DFT results

[LAK on r²SCAN geometries] a-InGaZnO4 (cooling rate 270 K/ps), O atom (neighbours Ga at 1.86 Å (which has 4 O), In at 2.12 Å (5 O), In at 2.13 Å (3 O); 2.79 Å from the defect) at an O vacancy holding one H (charge 0; as H on metal; the missing O was bonded to 2 In, 1 Ga and 1 Zn; nearest metals Ga at 1.8 Å, Zn at 1.8 Å, In at 2.3 Å, In at 3.5 Å and In at 3.6 Å) (remark: a learned potential made the glass; this form is never the stable one in HSE06): s-projected atomic spin population (PAW sphere) = 0.004 electrons, p-projected spin density integrated over the atomic PAW sphere = 0.051 electrons
[HSE06 on r²SCAN geometries] amorphous Ga-Zn-O with Ga:Zn = 1:5, Ga atom (neighbours O at 1.80, 1.83, 1.84 and 1.89 Å; nearest metal Zn at 2.69 Å; 7.51 Å from the defect) at an O vacancy holding one H (charge 0; as H on metal; the missing O was bonded to 1 Ga and 3 Zn; nearest metals Ga at 1.7 Å, Zn at 2.2 Å, Zn at 2.3 Å, Zn at 2.7 Å and Zn at 3.3 Å) (remark: a learned potential made the glass; it may ionize in a larger cell; this form is never the stable one in HSE06): s-projected atomic spin population (PAW sphere) = 0.002 electrons, p-projected spin density integrated over the atomic PAW sphere = 0.003 electrons, d component of the site-projected spin magnetisation (PAW sphere) = 0.000 electrons
[r²SCAN] amorphous 1:3:6 indium-gallium-zinc oxide, O atom (neighbours Zn at 1.93 Å (which has 4 O), Zn at 2.03 Å (4 O), In at 2.17 Å (5 O), In at 2.29 Å (4 O); 2.9 Å from the defect) at an O vacancy (charge +1; the missing O was bonded to 1 In and 2 Zn; nearest metals In at 2.0 Å, Zn at 2.5 Å, Zn at 2.9 Å, Zn at 2.9 Å and Zn at 3.0 Å) (remark: a learned potential made the glass; it may ionize in a larger cell; this form is never the stable one in HSE06): s-projected atomic spin population (PAW sphere) = 0.009 electrons, p-projected spin density integrated over the atomic PAW sphere = 0.033 electrons
[HSE06 on r²SCAN geometries] amorphous 1:2:1 indium-gallium-zinc oxide, O atom (neighbours Ga at 1.79 Å (which has 3 O), Ga at 1.84 Å (4 O), Ga at 2.01 Å (5 O); 2.57 Å from the defect) at an O vacancy (charge +1; the missing O was bonded to 2 Ga and 1 Zn; nearest metals Ga at 1.9 Å, Zn at 1.9 Å, Ga at 1.9 Å, Ga at 3.1 Å and Ga at 3.3 Å) (remark: a learned potential made the glass; the structure isn't a minimum in HSE06; this form is never the stable one in HSE06): s-projected atomic spin population (PAW sphere) = 0.004 electrons, p-projected spin density integrated over the atomic PAW sphere = 0.059 electrons
[r²SCAN] amorphous 5:1:3 indium-gallium-zinc oxide, Zn atom (neighbours O at 2.02, 2.03, 2.10, 2.16 and 2.42 Å; H at 1.74 Å; nearest metal Zn at 2.98 Å; 1.74 Å from the defect) at interstitial H (charge 0; as H on metal; nearest metals Zn at 1.7 Å, In at 2.7 Å, In at 2.9 Å, Zn at 2.9 Å and In at 3.5 Å) (remark: a learned potential made the glass; the structure isn't a minimum in HSE06; this form is never the stable one in HSE06): s-projected atomic spin population (PAW sphere) = -0.001 electrons, p-projected spin density integrated over the atomic PAW sphere = 0.014 electrons, d component of the site-projected spin magnetisation (PAW sphere) = 0.069 electrons
[HSE06 on r²SCAN geometries] amorphous Ga-Zn-O with Ga:Zn = 5:1, H atom (neighbours Ga at 1.57 Å (which has 3 O), Zn at 1.96 Å (3 O); nearest O at 2.47 and 2.67 Å; H at 2.12 Å) at an O vacancy holding two H (charge +1; as two H on metals; the missing O was bonded to 2 Ga and 2 Zn; nearest metals Ga at 2.0 Å, Zn at 2.0 Å, Zn at 2.3 Å, Ga at 2.4 Å and Ga at 3.3 Å) (remark: a learned potential made the glass; this form is never the stable one in HSE06): s-projected atomic spin population (PAW sphere) = 0.018 electrons
[LAK on r²SCAN geometries] amorphous Ga2O3 (a-Ga2O3), O atom (neighbours Ga at 1.84 Å (which has 5 O), Ga at 1.87 Å (5 O), Ga at 1.90 Å (3 O); 3.86 Å from the defect) at an O vacancy holding one H (charge 0; as H on metal; the missing O was bonded to 3 Ga; nearest metals Ga at 1.8 Å, Ga at 2.0 Å, Ga at 2.2 Å, Ga at 3.2 Å and Ga at 3.3 Å) (remark: a learned potential made the glass; this form is never the stable one in HSE06): s-projected atomic spin population (PAW sphere) = 0.006 electrons, p-projected spin density integrated over the atomic PAW sphere = 0.043 electrons
[r²SCAN] amorphous Ga-Zn-O with Ga:Zn = 1:1, Ga atom (neighbours O at 1.81, 1.83, 1.85 and 1.92 Å; nearest metal Zn at 2.78 Å; 3.01 Å from the defect) at interstitial H (charge 0; as H on metal; nearest metals Zn at 1.7 Å, Zn at 2.0 Å, Ga at 3.0 Å, Ga at 3.1 Å and Ga at 3.1 Å) (remark: a learned potential made the glass; this form is never the stable one in HSE06): s-projected atomic spin population (PAW sphere) = -0.001 electrons, p-projected spin density integrated over the atomic PAW sphere = -0.002 electrons, d component of the site-projected spin magnetisation (PAW sphere) = 0.002 electrons
[LAK on r²SCAN geometries] amorphous 2:1:2 indium-gallium-zinc oxide, Zn atom (neighbours O at 1.91, 1.97 and 1.99 Å; H at 1.79 Å; nearest metal In at 2.94 Å; 1.79 Å from the defect) at an O vacancy holding two H (charge +1; as two H on metals; the missing O was bonded to 3 In and 1 Zn; nearest metals In at 2.0 Å, Zn at 2.1 Å, In at 2.3 Å, In at 2.5 Å and Zn at 3.6 Å) (remark: a learned potential made the glass; the structure isn't a minimum in HSE06; this form is never the stable one in HSE06): s-projected atomic spin population (PAW sphere) = 0.000 electrons, p-projected spin density integrated over the atomic PAW sphere = 0.005 electrons, d component of the site-projected spin magnetisation (PAW sphere) = 0.007 electrons
[r²SCAN] amorphous 2:1:3 indium-gallium-zinc oxide, O atom (neighbours Ga at 1.81 Å (which has 3 O), In at 2.12 Å (6 O), Ga at 2.12 Å (5 O); 5.46 Å from the defect) at an O vacancy holding one H (charge 0; as H on metal; the missing O was bonded to 1 In and 3 Zn; nearest metals Zn at 1.9 Å, Zn at 2.2 Å, In at 2.2 Å, Zn at 2.4 Å and Zn at 3.2 Å) (remark: a learned potential made the glass; it may ionize in a larger cell; this form is never the stable one in HSE06): s-projected atomic spin population (PAW sphere) = 0.005 electrons, p-projected spin density integrated over the atomic PAW sphere = 0.060 electrons
[HSE06 on r²SCAN geometries] amorphous 1:1:2 indium-gallium-zinc oxide, H atom (neighbours Zn at 1.73 Å (which has 3 O), Zn at 1.96 Å (4 O); nearest O at 2.28 and 2.52 Å) at interstitial H (charge 0; as H on metal; nearest metals Zn at 1.7 Å, Zn at 2.0 Å, Ga at 2.6 Å, Ga at 3.3 Å and In at 3.3 Å) (remark: a learned potential made the glass; the structure isn't a minimum in HSE06; this form is never the stable one in HSE06): s-projected atomic spin population (PAW sphere) = 0.213 electrons
[LAK on r²SCAN geometries] amorphous 3:2:1 indium-gallium-zinc oxide, In atom (neighbours O at 2.03, 2.12, 2.13, 2.18 and 2.29 Å; nearest metal Ga at 3.13 Å; 4.57 Å from the defect) at an O vacancy holding one H (charge 0; as H on metal; the missing O was bonded to 2 In and 1 Ga; nearest metals Ga at 1.9 Å, In at 2.0 Å, In at 2.3 Å, Ga at 3.3 Å and Zn at 3.4 Å) (remark: a learned potential made the glass; it may ionize in a larger cell; this form is never the stable one in HSE06): s-projected atomic spin population (PAW sphere) = 0.003 electrons, p-projected spin density integrated over the atomic PAW sphere = 0.002 electrons, d component of the site-projected spin magnetisation (PAW sphere) = 0.001 electrons
[r²SCAN] amorphous In-Ga-O with In:Ga = 1:1, Ga atom (neighbours O at 1.87, 1.88 and 1.91 Å; nearest metal Ga at 3.19 Å; 1.82 Å from the defect) with the most spin in its sphere at an O vacancy (charge +1; the missing O was bonded to 3 In and 1 Ga; nearest metals Ga at 1.8 Å, In at 2.3 Å, In at 2.6 Å, In at 2.7 Å and Ga at 3.6 Å) (remark: a learned potential made the glass; this form is never the stable one in HSE06): s-projected atomic spin population (PAW sphere) = 0.121 electrons, p-projected spin density integrated over the atomic PAW sphere = 0.098 electrons, d component of the site-projected spin magnetisation (PAW sphere) = 0.007 electrons
[r²SCAN] amorphous Ga-Zn-O with Ga:Zn = 2:1, Zn atom (neighbours O at 1.95, 1.96, 1.97, 2.11 and 2.50 Å; nearest metal Zn at 2.90 Å; 4.11 Å from the defect) at an O vacancy (charge +1; the missing O was bonded to 2 Ga and 2 Zn; nearest metals Ga at 1.8 Å, Zn at 2.1 Å, Ga at 2.4 Å, Zn at 2.5 Å and Ga at 3.4 Å) (remark: a learned potential made the glass; this form is never the stable one in HSE06): s-projected atomic spin population (PAW sphere) = 0.003 electrons, p-projected spin density integrated over the atomic PAW sphere = 0.003 electrons, d component of the site-projected spin magnetisation (PAW sphere) = 0.002 electrons
[HSE06 on r²SCAN geometries] amorphous In-Ga-O with In:Ga = 1:2, O atom (neighbours Ga at 1.83 Å (which has 4 O), In at 2.09 Å (4 O), Ga at 2.11 Å (5 O); 2.02 Å from the defect) at an O vacancy (charge +1; the missing O was bonded to 1 In and 2 Ga; nearest metals In at 1.9 Å, Ga at 1.9 Å, Ga at 2.3 Å, Ga at 3.1 Å and Ga at 3.7 Å) (remark: a learned potential made the glass; this form is never the stable one in HSE06): s-projected atomic spin population (PAW sphere) = 0.007 electrons, p-projected spin density integrated over the atomic PAW sphere = 0.057 electrons
[HSE06 on r²SCAN geometries] amorphous 3:1:2 indium-gallium-zinc oxide, O atom (neighbours Zn at 1.92 Å (which has 4 O), Zn at 1.92 Å (4 O), In at 2.13 Å (6 O); 2.59 Å from the defect) with the most spin in its sphere at interstitial H (charge 0; as H on metal; nearest metals Zn at 1.7 Å, Zn at 1.8 Å, Zn at 3.0 Å, In at 3.6 Å and In at 3.7 Å) (remark: a learned potential made the glass; the structure isn't a minimum in HSE06; this form is never the stable one in HSE06): s-projected atomic spin population (PAW sphere) = 0.005 electrons, p-projected spin density integrated over the atomic PAW sphere = 0.216 electrons
[LAK on r²SCAN geometries] amorphous 1:4:1 indium-gallium-zinc oxide, Ga atom (neighbours O at 1.80, 1.80, 1.89 and 1.89 Å; nearest metal Ga at 3.06 Å; 4.73 Å from the defect) at an O vacancy (charge +1; the missing O was bonded to 1 In, 1 Ga and 1 Zn; nearest metals In at 2.0 Å, Ga at 2.1 Å, Zn at 2.2 Å, Ga at 3.3 Å and Ga at 3.7 Å) (remark: a learned potential made the glass; this form is never the stable one in HSE06): s-projected atomic spin population (PAW sphere) = 0.003 electrons, p-projected spin density integrated over the atomic PAW sphere = 0.003 electrons, d component of the site-projected spin magnetisation (PAW sphere) = 0.001 electrons
[LAK on r²SCAN geometries] amorphous In-Zn-O with In:Zn = 1:3, In atom (neighbours O at 2.12, 2.12, 2.13, 2.16 and 2.30 Å; nearest metal Zn at 2.86 Å; 4.74 Å from the defect) at an O vacancy (charge +1; the missing O was bonded to 2 In and 2 Zn; nearest metals Zn at 1.8 Å, Zn at 2.3 Å, In at 2.4 Å, In at 2.6 Å and Zn at 2.8 Å) (remark: a learned potential made the glass; it may ionize in a larger cell; this form is never the stable one in HSE06): s-projected atomic spin population (PAW sphere) = 0.005 electrons, p-projected spin density integrated over the atomic PAW sphere = 0.001 electrons, d component of the site-projected spin magnetisation (PAW sphere) = 0.000 electrons
[r²SCAN] amorphous In-Ga oxide (In:Ga = 1:5), Ga atom (neighbours O at 1.84, 1.85, 1.86 and 1.89 Å; nearest metal Ga at 3.28 Å; 3.02 Å from the defect) at interstitial H (charge 0; as unbonded H; nearest metals Ga at 2.2 Å, Ga at 2.9 Å, Ga at 3.0 Å, Ga at 3.1 Å and Ga at 3.1 Å) (remark: a learned potential made the glass; this form is never the stable one in HSE06): s-projected atomic spin population (PAW sphere) = -0.001 electrons, p-projected spin density integrated over the atomic PAW sphere = -0.001 electrons, d component of the site-projected spin magnetisation (PAW sphere) = 0.000 electrons
[LAK on r²SCAN geometries] amorphous In-Zn-O with In:Zn = 5:1, O atom (neighbours Zn at 2.03 Å (which has 4 O), In at 2.10 Å (5 O), In at 2.13 Å (6 O), Zn at 2.19 Å (5 O); H at 2.18 Å; 2.18 Å from the defect) at interstitial H (charge 0; as H on metal; nearest metals Zn at 1.9 Å, Zn at 2.8 Å, Zn at 3.0 Å, In at 3.0 Å and In at 3.1 Å) (remark: a learned potential made the glass; this form is never the stable one in HSE06): s-projected atomic spin population (PAW sphere) = 0.010 electrons, p-projected spin density integrated over the atomic PAW sphere = 0.130 electrons
[HSE06 on r²SCAN geometries] amorphous 1:3:2 indium-gallium-zinc oxide, O atom (neighbours Ga at 1.81 Å (which has 4 O), Ga at 1.81 Å (3 O), Zn at 1.97 Å (4 O); 3.06 Å from the defect) at an O vacancy holding one H (charge 0; as H on metal; the missing O was bonded to 2 Ga and 1 Zn; nearest metals Ga at 1.8 Å, Ga at 1.9 Å, Zn at 2.6 Å, Ga at 3.5 Å and Zn at 3.6 Å) (remark: a learned potential made the glass; this form is never the stable one in HSE06): s-projected atomic spin population (PAW sphere) = 0.008 electrons, p-projected spin density integrated over the atomic PAW sphere = 0.058 electrons
[LAK on r²SCAN geometries] amorphous 2:3:1 indium-gallium-zinc oxide, In atom (neighbours O at 2.03, 2.07, 2.09, 2.21 and 2.28 Å; nearest metal Zn at 2.93 Å; 2.31 Å from the defect) at an O vacancy (charge +1; the missing O was bonded to 1 In and 2 Ga; nearest metals Ga at 1.8 Å, Ga at 2.0 Å, In at 2.3 Å, Ga at 3.4 Å and Zn at 3.6 Å) (remark: a learned potential made the glass; this form is never the stable one in HSE06): s-projected atomic spin population (PAW sphere) = 0.003 electrons, p-projected spin density integrated over the atomic PAW sphere = 0.000 electrons, d component of the site-projected spin magnetisation (PAW sphere) = 0.003 electrons
[HSE06 on r²SCAN geometries] amorphous Ga-Zn oxide (Ga:Zn = 1:2), Zn atom (neighbours O at 1.93, 2.07, 2.10 and 2.20 Å; nearest metal Ga at 2.86 Å; 1.91 Å from the defect) at an O vacancy (charge +1; the missing O was bonded to 2 Ga and 1 Zn; nearest metals Ga at 1.7 Å, Zn at 1.9 Å, Zn at 2.5 Å, Ga at 3.2 Å and Zn at 3.6 Å) (remark: a learned potential made the glass; this form is never the stable one in HSE06): s-projected atomic spin population (PAW sphere) = 0.024 electrons, p-projected spin density integrated over the atomic PAW sphere = 0.032 electrons, d component of the site-projected spin magnetisation (PAW sphere) = 0.015 electrons
[LAK on r²SCAN geometries] amorphous In-Zn oxide (In:Zn = 1:2), H atom (neighbours Zn at 2.16 Å (which has 5 O); nearest O at 2.24 and 2.46 Å) with the most spin in its sphere at interstitial H (charge 0; as H on metal; nearest metals Zn at 2.2 Å, In at 2.5 Å, In at 2.6 Å, In at 2.9 Å and Zn at 3.0 Å) (remark: a learned potential made the glass; the structure isn't a minimum in HSE06; this form is never the stable one in HSE06): s-projected atomic spin population (PAW sphere) = 0.311 electrons
[LAK on r²SCAN geometries] amorphous In-Ga-Zn oxide (In:Ga:Zn = 5:1:6), O atom (neighbours Zn at 1.95 Å (which has 4 O), Zn at 1.98 Å (5 O), Zn at 2.03 Å (4 O), In at 2.17 Å (5 O); 2.93 Å from the defect) at an O vacancy (charge +1; the missing O was bonded to 1 In, 1 Ga and 2 Zn; nearest metals Ga at 1.6 Å, In at 2.1 Å, Zn at 2.2 Å, Zn at 2.9 Å and Zn at 2.9 Å) (remark: a learned potential made the glass; it may ionize in a larger cell; this form is never the stable one in HSE06): s-projected atomic spin population (PAW sphere) = 0.006 electrons, p-projected spin density integrated over the atomic PAW sphere = 0.071 electrons